Compound & Functional & Remark & hop barrier on the terrace at the top of the step [eV] & Step-edge diffusion barrier (hopping along the step's foot) [eV] & Step-edge crossing barrier for a downward hop, referenced to the adatom at the upper edge [eV] & Additional step-edge barrier for hopping down, taken as descent saddle energy minus terrace saddle energy [eV] & Eex for descent of the step (from the upper edge) [eV] & ES barrier for descent by exchange, E_saddle(step) − E_saddle(terrace) [eV] \\
\hline
isolated Sb adatom on Al(111) at an A step (square microfacet) & RPBE & the same calculation in r2SCAN+rVV10 missed its lab check on barriers & 0.209 & 0.361 & 0.437 & 0.215 & 0.496 & 0.274 \\
isolated Mo adatom on Pt(111) at an A step (square microfacet) & r2SCAN+rVV10 & this method missed its lab check on barriers; the adatom is metastable, as it's lower once it enters or rearranges the surface; it may sink or react before it hops; functionals disagree on its spin; the slab's magnetism may be an artefact & 0.259 & 0.981 & 0.785 & 0.360 & 0.029 & -0.395 \\
single Ni adatom at a close-packed step of Ta(110) & RPBE & the same calculation in r2SCAN+rVV10 missed its lab check on barriers & 0.478 & 0.457 & 1.031 & 0.641 & 0.904 & 0.514 \\
a single Zn adatom at a close-packed step of Ag(100) & RPBE & the same calculation in r2SCAN+rVV10 missed its lab check on barriers & 0.211 & 0.216 & 0.206 & 0.065 & 0.322 & 0.180 \\